Calculations on the dissociation of adsorbed RhCl(CO) into adsorbed Rh(CO) and Cl on Rh(100) with harmonic transition-state theory on rev-vdW-DF2 (remark: this method missed its lab check on barriers) yield a log10(kf/s⁻¹) at 200 °C of 10.4, a log10(kf/s⁻¹) at 300 °C of 10.7, a log10(kf/s⁻¹) at 400 °C of 10.9 and a log10 of the site-normalized backward rate constant in s⁻¹ at unit coverages, 300 °C of 10.8.
With harmonic transition-state theory on RPBE//rev-vdW-DF2, we obtain for the reaction SiH2I2* → SiH2I* + I* on Si-terminated tetragonal MoSi2(112) precovered with 3.6 (Cp) per nm² (1.65 nm² cell) (remark: the layer rearranges into a higher form than its reference, and a lower one may exist; the search may have missed a lower arrangement of the layer; the reactant is unbound in this method, so this means little) a log10(kf/s⁻¹) at 200 °C of -8.7, a log10(kf/s⁻¹) at 300 °C of -5.1 and a log10(kf/s⁻¹) at 400 °C of -2.5.
With harmonic transition-state theory on r²SCAN+rVV10//rev-vdW-DF2, we obtain for the step (CH₃)₂NNH₂* → N(CH₃)₂* + NH₂* on the (0001) surface of ruthenium precovered with 1.3 PhEt per nm² (1.59 nm² cell, PhEt: ethylbenzene) (remark: the same calculation in rev-vdW-DF2 missed its lab check on clean surfaces' barriers; may be too fast, as any rise to the separated fragments isn't counted) a log10(kf/s⁻¹) at 200 °C of 9.4, a log10(kf/s⁻¹) at 300 °C of 10.1 and a log10(kf/s⁻¹) at 400 °C of 10.6.
With harmonic transition-state theory on RPBE//rev-vdW-DF2, we obtain for the reaction Si2H6* → 2 SiH3* on Si-terminated CoSi2(111) precovered with 3.4 acac per nm² (1.49 nm² cell, acac: acetylacetonate) (remark: the layer has a lower arrangement that the search missed; the barrier may be too high, as the path starts above the reactants' lowest state; the surface itself rearranges; the layer rearranges into a higher form than its reference, and a lower one may exist; the barrier may be too low, as DFT didn't follow the whole path; the reactant is unbound in this method, so this means little) a log10(kf/s⁻¹) at 200 °C of -17.1, a log10(kf/s⁻¹) at 300 °C of -12.1 and a log10(kf/s⁻¹) at 400 °C of -8.6.
Calculations on the reaction chd* → cyclo[CH2CHCHCHCHCH]* + H* on Ir(111) precovered with 1.9 (Cp) per nm² (1.61 nm² cell, chd: 1,3-cyclohexadiene) with harmonic transition-state theory on r²SCAN+rVV10//rev-vdW-DF2 (remark: the same calculation in rev-vdW-DF2 missed its lab check on clean surfaces' barriers; the layer has a lower arrangement that the search missed; may be too fast, as any rise to the separated fragments isn't counted) yield a log10(kf/s⁻¹) at 200 °C of 8.0, a log10(kf/s⁻¹) at 300 °C of 8.9 and a log10(kf/s⁻¹) at 400 °C of 9.5.
With harmonic transition-state theory on r²SCAN+rVV10//rev-vdW-DF2, we obtain for the reaction chd* → cyclo[CH2CHCHCHCHCH]* + H* on Mo(110) precovered with 2.3 acac per nm² (1.75 nm² cell, acac: acetylacetonate, chd: 1,3-cyclohexadiene) (remark: the same calculation in rev-vdW-DF2 missed its lab check on clean surfaces' barriers; the layer has a lower arrangement that the search missed; may be too fast, as any rise to the separated fragments isn't counted) a log10(kf/s⁻¹) at 200 °C of 10.6, a log10(kf/s⁻¹) at 300 °C of 11.0 and a log10(kf/s⁻¹) at 400 °C of 11.3.
With harmonic transition-state theory on r²SCAN+rVV10//rev-vdW-DF2, we obtain for the reaction SiH2Cl2* → SiHCl2* + H* on Si-terminated TaSi2(10-12) precovered with 15.7 F per nm² (1.53 nm² cell) (remark: the same calculation in rev-vdW-DF2 missed its lab check on clean surfaces' barriers; the surface itself rearranges; the layer rearranges into a lower form than its reference; it may split as it lands; the layer has a lower arrangement that the search missed; counts from the reactant's rearranged layer; the search may have missed a lower arrangement of the layer; may include a further rebuilding of the surface) a log10(kf/s⁻¹) at 200 °C of -6.9, a log10(kf/s⁻¹) at 300 °C of -3.6 and a log10(kf/s⁻¹) at 400 °C of -1.3.
With harmonic transition-state theory on optB88-vdW//rev-vdW-DF2, we obtain for the reaction Zr(cyclo[CCHCHCHCH])(Cp)* → Zr(Cp)* + cyclo[CCHCHCHCH]* on Al-terminated D023-ZrAl3(110) (remark: the same calculation in rev-vdW-DF2 missed its lab check on barriers; an adsorbate's ring lies on the surface, and has nearly left its metal) a log10(kf/s⁻¹) at 200 °C of 3.7, a log10(kf/s⁻¹) at 300 °C of 5.4 and a log10(kf/s⁻¹) at 400 °C of 6.6.
With harmonic transition-state theory on rev-vdW-DF2, we obtain for CHCCHCHCHO* + O* -> CHCCHCHCO* + OH* on Pt (111) (remark: this method missed its lab check on barriers) a base-10 logarithm of the per-site forward rate constant in s⁻¹ at 200 °C and unit coverages of 0.5, a base-10 logarithm of the per-site forward rate constant in s⁻¹ at 300 °C and unit coverages of 2.8, a base-10 logarithm of the per-site forward rate constant in s⁻¹ at 400 °C and unit coverages of 4.5 and a log10 of the site-normalized backward rate constant in s⁻¹ at unit coverages, 300 °C of -3.4.
Calculations on the reaction AlI* → Al* + I* on Al/Rh-terminated RhAl(110) precovered with 7.9 P per nm² (1.01 nm² cell) with harmonic transition-state theory on rev-vdW-DF2 (remark: this method missed its lab check on clean surfaces' barriers; the surface itself rearranges; the layer rearranges into a lower form than its reference; the layer has a lower arrangement that the search missed; counts from the reactant's rearranged layer; the search may have missed a lower arrangement of the layer) yield a log10(kf/s⁻¹) at 200 °C of -2.6, a log10(kf/s⁻¹) at 300 °C of 0.0 and a log10(kf/s⁻¹) at 400 °C of 1.9.
Calculations on the dissociation of adsorbed Al(CH₃CH(CH₂)CH₃)Cl₂ into adsorbed AlCl₂ and adsorbed CH₃CH(CH₂)CH₃ on Al/Ru-terminated RuAl(110) with harmonic transition-state theory on rev-vdW-DF2 (remark: this method missed its lab check on barriers) yield a log10(kf/s⁻¹) at 200 °C of 7.3, a log10(kf/s⁻¹) at 300 °C of 8.3, a log10(kf/s⁻¹) at 400 °C of 9.0, a log10 of the site-normalized backward rate constant in s⁻¹ at unit coverages, 300 °C of 8.5 and a log10 of the reactive sticking probability at 300 °C of 0.0.
Calculations on the dissociation of adsorbed CH₃NC(CH₃)(O)O into adsorbed CH₃NC(CH₃)O and O on Cu(111) with harmonic transition-state theory on rev-vdW-DF2 (remark: this method missed its lab check on barriers) yield a log10(kf/s⁻¹) at 200 °C of 11.4, a log10(kf/s⁻¹) at 300 °C of 11.7, a log10(kf/s⁻¹) at 400 °C of 11.9 and a log10 of the site-normalized backward rate constant in s⁻¹ at unit coverages, 300 °C of 0.4.
Calculations on the surface reaction SiH₃N(C(CH₃)(NCH(CH₃)₂))(CH(CH₃)₂)(ads) → iPr-amd(ads) + SiH₃(ads) on the Co/Si termination of CoSi(100) (iPr-amd: N,N'-diisopropylacetamidinate) with harmonic transition-state theory on RPBE//rev-vdW-DF2 (remark: a lower, chelated state may have been missed; a lower path, on which other bonds change too, may exist; it probably has a faster way to split) yield a log10(kf/s⁻¹) at 200 °C of -5.8, a log10(kf/s⁻¹) at 300 °C of -2.6 and a log10(kf/s⁻¹) at 400 °C of -0.4.
With harmonic transition-state theory on RPBE//rev-vdW-DF2, we obtain for the reaction Ti(C2H5)CpCl2* → TiCpCl2* + C2H5* on Al-terminated γ-TiAl(110) (remark: may include the slab's own magnetism; the program warned about an electronic state) a log10(kf/s⁻¹) at 200 °C of 7.9, a log10(kf/s⁻¹) at 300 °C of 9.0, a log10(kf/s⁻¹) at 400 °C of 9.7 and a log10 of the site-normalized backward rate constant in s⁻¹ at unit coverages, 300 °C of -0.1.
With harmonic transition-state theory on RPBE//rev-vdW-DF2, we obtain for the reaction Ni(CH2CHCH2)(Cp)* → Ni(Cp)* + CH2CHCH2* on Si-terminated NiSi2(111) precovered with 7.8 Cl per nm² (1.15 nm² cell) (remark: the surface itself rearranges; the layer rearranges into a higher form than its reference, and a lower one may exist; may be too fast, as any rise to the separated fragments isn't counted) a log10(kf/s⁻¹) at 200 °C of -17.4, a log10(kf/s⁻¹) at 300 °C of -12.2, a log10(kf/s⁻¹) at 400 °C of -8.6 and a log₁₀ of the reaction probability per gas-surface collision at 300 °C, without blocking by the layer of -29.5.
Calculations on the reaction Ni(iPr-dad)* + O* → Ni* + CH3CH(CH3)NCH(O)CHNCH(CH3)CH3* on Ni(111) (iPr-dad: 1,4-diisopropyl-1,4-diazabutadiene) with harmonic transition-state theory on r²SCAN+rVV10//rev-vdW-DF2 (remark: the same calculation in rev-vdW-DF2 missed its lab check on barriers; the saddle is only one stage's, and another may be higher; DFT didn't follow the whole path) yield a base-10 logarithm of the per-site forward rate constant in s⁻¹ at 200 °C and unit coverages of -5.5, a base-10 logarithm of the per-site forward rate constant in s⁻¹ at 300 °C and unit coverages of -2.2, a base-10 logarithm of the per-site forward rate constant in s⁻¹ at 400 °C and unit coverages of 0.1 and a log10 of the site-normalized backward rate constant in s⁻¹ at unit coverages, 300 °C of 9.0.